SevenNet-0 (machine-learned potential) gives orthorhombic Co5Cu2 in Immm a shear modulus (Hill average) of 53.53 GPa, a Young's modulus (Hill average) of 145.7 GPa, a Poisson's ratio (Hill average) of 0.361, a longitudinal speed of sound in a polycrystal of 5.219 km/s, a transverse speed of sound in a polycrystal of 2.434 km/s and an elastic Debye temperature of 366.1 K.
GAM gives a neutral N vacancy in PNO in I212121 (48-atom cell, from the pure elements) (remark: doubtful: it includes the strain energy of another functional's geometry) a defect formation energy of 2.83 eV.
MACE-MPA-0 (machine-learned potential) predicts that the (010) surface plane of orthorhombic Hf3InTi in Cmcm (film 11.3 angstroms in thickness) has a surface energy of 1.15 J/m2.
PET-OMAD-S (machine-learned potential) predicts that the (11-20) surface plane of rhombohedral La2Mg3Zn3 in R3m (film 5.0 angstroms in thickness) has a surface energy of 0.71 J/m2.
r2SCAN predicts that Cr12PdRh3 in Fm-3 has an energy of formation of 0.35 eV/atom.
HSE06 predicts that orthorhombic AgNO3 in P2_12_12 has a calculated band gap of 4.01 eV.
PBEsol predicts that a neutral B vacancy defect (3-fold site) in orthorhombic B4Mn2Mo in Immm (35-atom host supercell) has a density of states within about 0.4 eV of the Fermi level of 0.433 states/eV per atom, a spin polarisation near the Fermi level of -7.35 %, a net spin moment of the cell of 18.3 μB and a largest spin moment on one atom of 1.904 μB.
r2SCAN predicts that the (001) surface plane of orthorhombic CoHfSi2 in Cmcm (film 3.9 angstroms in thickness) has a work function of 4.62 eV.
PET-OMat-S (machine-learned potential) gives In substituting for Tl in Tl2ZrBr6 in R-3 (1 in 8) (remark: doubtful: it includes the strain energy of another functional's geometry) a substitution energy of 0.28 eV.
HSE03 gives the (11-20) surface plane of trigonal As2Ge2KNa in P3m1 (film 7.6 angstroms in thickness) a calculated smallest direct gap of 1.062 eV.
TM gives a Ru atom occupying an As lattice site (6-fold site) in monoclinic As2Se3 in C2/m (1 out of 12) (remark: doubtful: it includes the strain energy of another functional's geometry) a substitution energy of -0.10 eV.
r2SCAN gives neutral interstitial As in rhombohedral AlAsInSb in R3m (28-atom host supercell) a largest shift of a host atom of 1.035 Å.
HSE06 predicts that a neutral Ru-on-P antisite (next to 8 Ru and 1 Ti) in TiRu3P2 in Pmc21 (24-atom cell, from the pure elements) (remark: doubtful: it includes the strain energy of another functional's geometry) has a defect formation energy of 4.03 eV.
PET-MAD-S 1.6 (machine-learned potential) gives cubic GeNSc6Sn in F-43m a shear modulus (Hill average) of 33.90 GPa, a Young's modulus (Hill average) of 89.52 GPa, a highest zone-centre vibration of the computed cell of 479.1 cm⁻¹, an energy of mixing from Sc6Sn2N and Sc6Ge2N in the Fm-3m structure of 7.793 meV/atom, a Poisson's ratio (Hill average) of 0.320 and a longitudinal speed of sound in a polycrystal of 5.297 km/s.
r2SCAN+D3(BJ)-ATM gives the (110) surface of V5Mo4 in I4/mmm (12.9 Å film) a work function of 4.74 eV.
HSE03 predicts that the (100) surface plane of tetragonal AgAlCd2S4 in I-42m (film 11.5 angstroms in thickness) has a calculated band gap of 2.04 eV.